- InGaZnO4 with an amorphous structure, In atom (neighbours O at 2.06, 2.12, 2.15, 2.19 and 2.38 Å; nearest metal Ga at 3.06 Å; 5.17 Å from the defect) at an O vacancy (charge +1; the missing O was bonded to 2 In, 1 Ga and 1 Zn; nearest metals In at 2.1 Å, In at 2.2 Å, Ga at 2.4 Å, Zn at 2.5 Å and In at 3.2 Å): DFT-r2SCAN (remark: not checked against measurements; a learned potential made the glass; this method's Ga and In couplings were 30 to 70% too small in two measured radicals; the isotropic part lacks core polarization; this form is never the stable one in HSE06) ¹¹⁵In Fermi contact hyperfine coupling 63.5 MHz, ¹¹⁵In HFCC (smallest-magnitude principal component) 62.0 MHz, ¹¹⁵In A-tensor principal value (middle by absolute value) 62.2 MHz, principal ¹¹⁵In hyperfine coupling constant of greatest magnitude 66.4 MHz